Computed values

Li2CS2O [Cc]; DFT-PBEsol (remark: doubtful); me*: 1.49 m0
ordered GaP₀.₄As₀.₆ [Imm2]; DFT-PBE; me*: 0.07 m0
Y₃AlO₆ [Cmc2₁]; RPBE (remark: doubtful); me*: 0.65 m0
CaPbF4 [P21/m]; PBEsol+D3; me*: 0.86 m0
ordered Zn₀.₂₅Cd₀.₇₅S₀.₇₅Se₀.₂₅ [Amm2]; RPBE; me*: 0.12 m0
In2GaAl3N6 [P31m]; PBE+D3; me*: 0.18 m0
ordered GeS₀.₇₅Se₁.₂₅ [C2]; DFT-PBE; me*: 1.69 m0
ordered CdGe₀.₅Si₀.₅O₃ [R3]; rSCAN; me*: 0.25 m0
Cs₃As₂I₉ [P3̄m1]; DFT-r2SCAN; me*: 0.27 m0
ordered GaTe₀.₅Se₀.₅ [P3̄m1], ultrathin sheet, thickness of 2 layers; r2SCAN+D3(BJ); me*: 0.15 m0
ordered In₀.₅Ga₀.₅Se [P3̄m1]; revPBE+D3(BJ); me*: 0.09 m0
ordered CdTe₀.₂₅S₀.₇₅ [P4̄3m]; RPBE+D3; me*: 0.11 m0
1T-SnSe2 [P-3m1], sheet, 3 layers; DFT (LDA); me*: 0.44 m0
InPN₂O [Cm]; mBJ; me*: 0.44 m0
delta-GaSe [P63mc], sheet, 2 layers; DFT (LDA); me*: 0.13 m0
ordered PbAl₁.₅Ga₀.₅O₄ [P1]; DFT (LDA) (remark: doubtful); me*: 1.06 m0